Calculated properties

* rutile GeO2 (space group P42/mnm), -4.5% uniaxial strain along [001]: GGA-PBE lattice parameter a 4.548 Å, c lattice constant 2.763 Å, crystal density 6.080 g/cm3, longest center-to-vertex distance in the Ge coordination polyhedron 1.982 Å, ⟨ε⊥⟩ 1.800 %; vs measured: unstrained GeO2 (rutile structure, P42/mnm): density = 6.279 g/cm³ (298 K); unstrained GeO2 (rutile, P42/mnm): a = 4.403, c = 2.865 Å
* W3TaSi8 (space group I4/mmm): GGA-PBE lattice parameter a 4.583 Å, c lattice constant 15.91 Å, crystal density 9.515 g/cm3, average nearest-neighbor distance 2.638 Å, minimum distance from Ta to its nearest neighbors 2.650 Å, longest center-to-vertex distance in the Ta coordination polyhedron 2.663 Å
* Pb6S3SeTe2 (space group P2/m): GGA-PBE lattice parameter a 7.642 Å, unit-cell parameter b 4.411 Å, c lattice constant 10.81 Å, crystal density 7.628 g/cm3, average nearest-neighbor distance 3.074 Å, lattice angle β of the conventional cell 90.03 °
* Li3Na3Cl4I2 (space group P2/m), -1.5% biaxial strain parallel to (100): GGA-PBEsol lattice parameter a 7.006 Å, unit-cell parameter b 3.936 Å, c lattice constant 9.546 Å, crystal density 3.062 g/cm3, average nearest-neighbor distance 2.720 Å, minimum distance from Cl to its nearest neighbors 2.624 Å
* ScInGaN3 (space group P3m1), +1.5% uniaxial strain along [1-100]: GGA-PBE lattice parameter a 3.462 Å, c lattice constant 8.331 Å, crystal density 5.270 g/cm3, average nearest-neighbor distance 2.050 Å, minimum distance from In to its nearest neighbors 2.141 Å, longest center-to-vertex distance in the In coordination polyhedron 2.194 Å
* MgGaAlO4 (space group R3m), at 6 GPa: GGA-PBEsol lattice parameter a 3.117 Å, c lattice constant 25.01 Å, crystal density 4.380 g/cm3, average nearest-neighbor distance 1.908 Å, minimum distance from Al to its nearest neighbors 2.008 Å, longest center-to-vertex distance in the Al coordination polyhedron 2.014 Å
* V2LuCs3O8 (space group P-3m1): PBE+U lattice parameter a 6.093 Å, c lattice constant 8.489 Å
* Ta4CN (space group P312), -0.8% biaxial strain parallel to (11-20): GGA-PBEsol lattice parameter a 5.293 Å, c lattice constant 9.746 Å, crystal density 15.68 g/cm3, average nearest-neighbor distance 2.145 Å, minimum distance from Ta to its nearest neighbors 2.143 Å, longest center-to-vertex distance in the Ta coordination polyhedron 2.168 Å